First-principles data

* Mg₅VI₁₂ (C2/m): r2SCAN+U+rVV10 magnetic moment per atom 0.0 μB/atom
* Ba₂Ti₆O₁₃ (C2/m): r2SCAN+U magnetic moment per atom 0.0 μB/atom
* Ce₄S₃Cl (Cmmm): r²SCAN magnetic moment per atom 0.6 μB/atom
* Sr₈Pd₂Ga (Cm): r²SCAN magnetic moment per atom 0.1 μB/atom
* HgAuBr₄ (C2/c): r2SCAN+rVV10 magnetic moment per atom 0.0 μB/atom
* AgPb2PuO6 (R3): r²SCAN magnetic moment per atom 0.0 μB/atom
* La₅V₃O₇S₆ (Pmmn): r²SCAN magnetic moment per atom 0.2 μB/atom
* KLiPuCl₆ (P3̄1c): r2SCAN+rVV10 magnetic moment per atom 0.0 μB/atom
* LaY₂PuO₈ (Cmmm): r²SCAN magnetic moment per atom 0.0 μB/atom
* Na₆ZnF₁₂ (R3̄): r²SCAN magnetic moment per atom 0.2 μB/atom
* Sr₂Am(PO₄)₂ (R3̄m): r²SCAN magnetic moment per atom 0.5 μB/atom
* CsWOBr₄ (C2): r2SCAN+U+rVV10 magnetic moment per atom 0.0 μB/atom
* Na₃Mn₄Te₆ (C2/m): r2SCAN+rVV10 magnetic moment per atom 0.0 μB/atom
* Cs2CuHgF6 (I4/mmm): r2SCAN+U magnetic moment per atom 0.1 μB/atom
* Ca₂Ag₂IrO₆ (C2/m): r²SCAN magnetic moment per atom 0.0 μB/atom
* NaTl2IrO6 (R3): r²SCAN magnetic moment per atom 0.2 μB/atom
* Hf₆CrAs₂ (P6̄2m): r²SCAN magnetic moment per atom 0.0 μB/atom
* Na₂Os₂O₇ (Imma): r²SCAN magnetic moment per atom 0.0 μB/atom
* InNpO₄ (Cmmm): r2SCAN+U magnetic moment per atom 0.0 μB/atom
* Sc₃Cu (Pnma): r²SCAN magnetic moment per atom 0.0 μB/atom
* Sr₃CaV₄O₁₂ (Cm): r2SCAN+U magnetic moment per atom 0.0 μB/atom
* LiMnH₃ (Pmmn): r²SCAN magnetic moment per atom 0.6 μB/atom
* cubic Ni₃B₇O₁₃Cl boracite: r2SCAN+U magnetic moment per atom 0.0 μB/atom
* Ni3RhIr2 (Fddd): r²SCAN magnetic moment per atom 0.1 μB/atom
* Mn₃Nb₆O₁₁ (P3̄m1): r2SCAN+U magnetic moment per atom 0.0 μB/atom
* Fe₅Zn₂B₂ (Cmce): r²SCAN magnetic moment per atom 1.2 μB/atom
* MgTiFe4 (F-43m): r²SCAN magnetic moment per atom 1.2 μB/atom
* K₂NpTiO₆ (Fm3̄m): r²SCAN magnetic moment per atom 0.0 μB/atom
* Tl₂U₂TiSe₆ (C2/m): r2SCAN+rVV10 magnetic moment per atom 0.5 μB/atom
* TiCoRuSn (F4̄3m): r²SCAN magnetic moment per atom 0.0 μB/atom
* Cu₆GaO₈ (Fm3̄m): r²SCAN magnetic moment per atom 0.1 μB/atom
* TiCoZn₂ (P2₁/m): r²SCAN magnetic moment per atom 0.0 μB/atom